Calculated properties

r2SCAN shifted to the HSE06 gap gives Rb2NaAsF6 in Fm-3m an onset of direct absorption at 10 per μm of 6.12 eV, a direct absorption at 589 nm of 0.00 per μm and an efficiency of an ideal solar cell 0.5 μm thick by direct absorption of 0.0 %. r2SCAN+rVV10 shifted to the HSE06 gap predicts that Na6GeI8 in Fm-3m has an onset of direct absorption at 10 per μm of 3.87 eV, a direct absorption at 589 nm of 0.00 per μm and an efficiency of an ideal solar cell 0.5 μm thick by direct absorption of 0.3 %. r2SCAN shifted to the HSE06 gap gives Li3Mg2IrO6 in C2/m an onset of direct absorption at 10 per μm of 1.60 eV and an efficiency of an ideal solar cell 0.5 μm thick by direct absorption of 28.9 %. r2SCAN shifted to the HSE06 gap with spin–orbit coupling predicts that TlMgVO4 in F-43m, #216 has an onset of direct absorption at 10 per μm of 5.08 eV, a direct absorption at 589 nm of 0.00 per μm and an efficiency of an ideal solar cell 0.5 μm thick by direct absorption of 0.0 %. r2SCAN+U shifted to the HSE06 gap gives RbMnCl3 (rubidium manganese trichloride) in Pm-3m, #221 an onset of direct absorption at 10 per μm of 5.68 eV, a direct absorption at 589 nm of 0.00 per μm and an efficiency of an ideal solar cell 0.5 μm thick by direct absorption of 0.0 %. r2SCAN shifted to the HSE06 gap gives Mg3MnS4 in P-43m an onset of direct absorption at 10 per μm of 4.54 eV, a direct absorption at 589 nm of 0.00 per μm and an efficiency of an ideal solar cell 0.5 μm thick by direct absorption of 0.0 %. r2SCAN+rVV10 shifted to the HSE06 gap predicts that Fr2LiBiBr6 in Fm-3m, #225 has an onset of direct absorption at 10 per μm of 4.15 eV, a direct absorption at 589 nm of 0.00 per μm and an efficiency of an ideal solar cell 0.5 μm thick by direct absorption of 0.0 %. r2SCAN+rVV10 shifted to the HSE06 gap predicts that Fr2NpCl6 in Fm-3m has an onset of direct absorption at 10 per μm of 5.12 eV, a direct absorption at 589 nm of 0.00 per μm and an efficiency of an ideal solar cell 0.5 μm thick by direct absorption of 0.2 %. r2SCAN shifted to the HSE06 gap predicts that Mg4P6N12Se in I-43m, #217 has an onset of direct absorption at 10 per μm of 7.03 eV, a direct absorption at 589 nm of 0.00 per μm and an efficiency of an ideal solar cell 0.5 μm thick by direct absorption of 0.0 %. r2SCAN shifted to the HSE06 gap gives cubic indium germanate an onset of direct absorption at 10 per μm of 4.68 eV, a direct absorption at 589 nm of 0.00 per μm and an efficiency of an ideal solar cell 0.5 μm thick by direct absorption of 0.0 %. r2SCAN shifted to the HSE06 gap predicts that Mg3B7O13Br in F-43c, #219 has an onset of direct absorption at 10 per μm of 8.37 eV, a direct absorption at 589 nm of 0.00 per μm and an efficiency of an ideal solar cell 0.5 μm thick by direct absorption of 0.0 %. r2SCAN+rVV10 shifted to the HSE06 gap gives Cs2KGdAt6 in Fm-3m an onset of direct absorption at 10 per μm of 4.66 eV, a direct absorption at 589 nm of 0.00 per μm and an efficiency of an ideal solar cell 0.5 μm thick by direct absorption of 0.5 %. r2SCAN shifted to the HSE06 gap gives Li4Al3Ge3O12Cl in P-43n, #218 an onset of direct absorption at 10 per μm of 6.91 eV, a direct absorption at 589 nm of 0.00 per μm and an efficiency of an ideal solar cell 0.5 μm thick by direct absorption of 0.0 %. r2SCAN+rVV10 shifted to the HSE06 gap predicts that Cs2KIrCl6 in Fm-3m, #225 has an onset of direct absorption at 10 per μm of 5.83 eV, a direct absorption at 589 nm of 0.00 per μm and an efficiency of an ideal solar cell 0.5 μm thick by direct absorption of 0.1 %. r2SCAN shifted to the HSE06 gap gives Mg2RuH6 in Fm-3m, #225 an onset of direct absorption at 10 per μm of 5.88 eV, a direct absorption at 589 nm of 0.00 per μm and an efficiency of an ideal solar cell 0.5 μm thick by direct absorption of 0.0 %. r2SCAN+rVV10 shifted to the HSE06 gap gives FrAt2 in C2/m an onset of direct absorption at 10 per μm of 1.44 eV and an efficiency of an ideal solar cell 0.5 μm thick by direct absorption of 30.7 %.